{"formula": "α-cristobalite SiO2(101) with 4.9 single silanols per nm²", "case": "O atom (in C3H7O2V; bonded to C and V; accepting an H bond from O) of the adsorbed product of the step O-VO(OiPr)2* + H → O-VO(OiPr)* + iPrOH (earlier: VO(OiPr)3 binds at O-H and loses OiPr as iPrOH), coverage 0.61 per nm²", "xc": "PBEsol ΔSCF on r²SCAN+rVV10 geometries", "remark": "not checked against measurements; the product may have lower forms", "core-level O 1s binding-energy shift (relative to O bonded to C and V in gaseous VO(OiPr)3) [eV]": -0.31}
{"formula": "single Ti adatom on graphene with its in-plane lattice constant expanded by 1.5% in both directions", "xc": "transition-state theory on r²SCAN+rVV10", "remark": "this method missed its lab check on barriers; the prefactor is assumed, and may be tenfold off", "rate per path of hopping in the easiest direction (25 °C) [s⁻¹]": 2.3e+06, "rate per path of hopping in the easiest direction (100 °C) [s⁻¹]": 5.6e+07, "rate per path of hopping in the easiest direction (250 °C) [s⁻¹]": 2.3e+09, "rate per path of hopping in the easiest direction (400 °C) [s⁻¹]": 2e+10}
{"formula": "Si(100)-(2×1), with one H on each dimer atom", "case": "band of the rock of CH2 bonded to C and N (mixed with the rock of CH3 bonded to C; 6 modes per cell) at the reacting site after the step Si-H* + Hf(NEt2)4 → Si-Hf(NEt2)3* + HNEt2, 1.2 nm² cell", "xc": "PBEsol", "remark": "not checked against measurements; the product may have lower forms; rough, from few k-points", "infrared intensity (per cell, summed over both in-plane directions) [km/mol]": 35}
{"formula": "CdSe", "sg": "F-43m", "case": "cleavage on the (100) plane, cut between atomic planes 1.53 Å apart, with Se outermost on one side and Cd on the other", "xc": "r2SCAN", "remark": "may depend on the slab's thickness", "largest atomic magnetic moment (rigidly separated, far apart) [μB]": 0.50}
{"formula": "HZO", "sg": "Pc, no. 7", "case": "Rh on the Hf site (Rh_Hf), net spin 1 μB at charge -2 and 0 μB at charge -3, in a metastable form at charge -3", "xc": "DD-r²SCAN", "transition level above valence band (-2/-3) [eV]": 5.10, "transition level below conduction band (-2/-3) [eV]": 1.23}
{"formula": "non-crystalline InGaZnO₄ formed by cooling at 270 kelvin per picosecond", "case": "O atom (of a hydroxyl; neighbours Ga at 1.92 Å (which has 4 O), Zn at 2.17 Å (4 O), In at 2.19 Å (6 O); H at 0.989 Å; 0.99 Å from the defect) at interstitial H (charge +1; as a hydroxyl; nearest metals Ga at 2.4 Å, Zn at 2.6 Å, Ga at 2.6 Å, In at 2.7 Å and In at 2.7 Å), 1 eV broadening, energy scale calibrated to ZnO's measured peak", "xc": "r²SCAN with a full core hole", "remark": "not checked against measurements; a learned potential made the glass", "peak cross-section of the O K-edge absorption (1st of 3 peaks) [Mb]": 1.09, "peak cross-section of the O K-edge absorption (2nd of 3 peaks) [Mb]": 1.05, "peak cross-section of the O K-edge absorption (3rd of 3 peaks) [Mb]": 1.02}
{"formula": "reaction Ir(C2H4)2(Cp)* → Ir(C2H4)(Cp)* + C2H4* on Ir(111) precovered with 1.2 (Cp) per nm²", "case": "1.61 nm² cell", "xc": "harmonic transition-state theory on RPBE//rev-vdW-DF2", "remark": "no saddle was found on the path; may be too fast, as any rise to the separated fragments isn't counted", "log10 of the reaction probability per collision from the gas (300 °C, if the layer doesn't block it)": -20.2}
{"formula": "zinc(II) sulfide", "sg": "F4̄3m, no. 216", "case": "lithium on the zinc sublattice at the Zn-core 30° Shockley partial dislocation, Burgers vector 1/6⟨112⟩, line along ⟨110⟩, glide plane (111), core structure: glide set, unreconstructed, one defect per 15.2 Å of line", "xc": "HSE06 on r²SCAN geometries", "remark": "not checked against measurements", "most stable charge state (at the core, Fermi level at mid-gap) [e]": -1, "most stable charge state (in the bulk, Fermi level at mid-gap) [e]": -1}